Computed values

| Compound | Symmetry | Case | Theory | Remark | Result |
|---|---|---|---|---|---|
| pristine Mo(110) | - | reaction MoO2Br2 → MoO2Br* + Br* at a full inhibitor layer of bis(dimethylamino)dimethylsilane (bound by SiMe2(NMe2)2 → SiC6H17N2* + ½ H2; 2.0 per nm²), less one molecule per cell,, 1.54 nm² supercell, gas pressure 10 Pa | transition-state theory on rev-vdW-DF2//r²SCAN+rVV10 | not checked against measurements; an unconfirmed saddle; other bonds change too; the product can fall back, so it assumes a further step that takes 1 s; with estimated vibrations | log10 of the net turnover frequency in s⁻¹ at 250 °C, neglecting competing reactions 1.9; log10 of the net turnover frequency in s⁻¹ at 400 °C, neglecting competing reactions 1.5; log10 of the net turnover frequency in s⁻¹ at 550 °C, neglecting competing reactions 1.2 |
| CHCHCCHC* → CHCCHC* + CH* on Ni(111) | - | - | harmonic transition-state theory on rev-vdW-DF2 | this method missed its lab check on barriers; the barrier may be too low, as DFT didn't follow the whole path | log10 of the rate constant of the forward reaction in s⁻¹ at 200 °C 0.9; log10 of the rate constant of the forward reaction in s⁻¹ at 300 °C 3.0; log10 of the rate constant of the forward reaction in s⁻¹ at 400 °C 4.6; log10(k_rev/s⁻¹) at 300 °C, per site at unit coverages 3.8 |
| α-cristobalite SiO2(101) with 4.9 single silanols per nm² | - | MoO2Cl2 adsorbed on a full inhibitor layer of (dimethylamino)trimethylsilane (bound by SiMe3(NMe2) + H* → SiC3H9* + C2H7N; 2.5 per nm²), 1.63 nm² cell, gas at 10 Pa | transition-state theory on rev-vdW-DF2//r²SCAN+rVV10 | not checked against measurements; with estimated vibrations | log10 of the equilibrium fractional coverage by the intact molecule at 400 °C, ignoring reactions -11.1 |
| 3C-SiC | F-43m | Sc on C's site, charge +3, Sc relaxed off the site, like an interstitial beside a vacancy, no free-carrier scattering, 1e20 defects/cm³, 300 K, relaxation-time approximation | HSE06 (partly with r²SCAN force constants) + T-matrix and Boltzmann transport | the same calculation in r2SCAN missed its lab check on dopants that give free carriers; the defect's scattering is probably a little low; from a small supercell, whose images affect the defect strongly; rough, as an atom is too loosely held to be harmonic | frequency up to which the spectral thermal conductivity integrates to 50% of κ_lat 3.1 THz; MFP below which phonons contribute 50% of the lattice thermal conductivity 470 nm |
| β-ZrF4(100) | - | ligand transfer F* + AlCl3 → Cl* + AlFCl2, which hands Cl to a top Zr atom (originally bonded to 6 F), 1.54 nm² cell | r²SCAN+rVV10 | this method missed its lab check on barriers; a higher saddle may lie on the way; a lower path may exist | reaction barrier with respect to the adsorbed reactant 0.06 eV; E_TS relative to the separated reactants -1.77 eV; reverse reaction barrier with the products still adsorbed 0.15 eV; highest overall barrier between any state and a later state, with the desorption step counted 1.95 eV |
| amorphous InGaZnO₄ | - | Ga atom (bonded to 4 O; to 5 O without the defect; 2.39 Å from the defect) at an O vacancy (charge +2; the missing O was bonded to 2 Ga and 1 Zn; nearest metals Ga at 2.3 Å, Zn at 2.4 Å, Ga at 2.4 Å, Ga at 3.1 Å and In at 3.5 Å) | DFT-r2SCAN | such values missed their lab check; a learned potential made the glass; the sign means little, as η is near 1 | NQCC C_Q for Ga-71 -7.9 MHz; quadrupolar asymmetry 0.91 |
| HF₂⁻-mediated Si–O bond scission in the SiO₂ model cluster Si(OH)F₂-OSiH₃ in water | - | no further explicit waters, etchant at 1 mol/L, associative path | r²SCAN-D4/SMD//B3LYP-D4 | this method missed its lab check; with so few waters the separated reactants lie too high, so the etchant seems too reactive | relative Gibbs energy of the pre-reactive complex (25 °C, separated reactants as zero) -10.9 kJ/mol; ΔG‡(TS1) vs. separated reactants (Si–F formation, 25 °C) 1.5 kJ/mol; Gibbs energy of the addition intermediate at 25 °C measured from the isolated reactants -25.2 kJ/mol; free energy of the second transition state (Si–O bond breaking and hydrogen transfer) with respect to the isolated reactants at 25 °C 15.3 kJ/mol; relative free energy of the product complex (PC) at 25 °C, with the sum of the isolated reactants set to zero -40.7 kJ/mol |
| cluster of 6 copper atoms on the (100) face of silicon (2×1 reconstruction), with one OH and one H coadsorbed on every dimer and all OH lined up on one side of the row | - | lowest-energy non-flat-lying structure | r²SCAN+rVV10 | an atom lies within the surface | closest Cu···Cu contact within the cluster 2.33 Å; nearest-neighbour distance to surface H 1.67 Å; μ_spin(cluster), Hirshfeld 0.0 Bohr magnetons; binding energy of the cluster to the surface, relative to the free cluster in the same frozen geometry (positive if bound) 6.30 eV |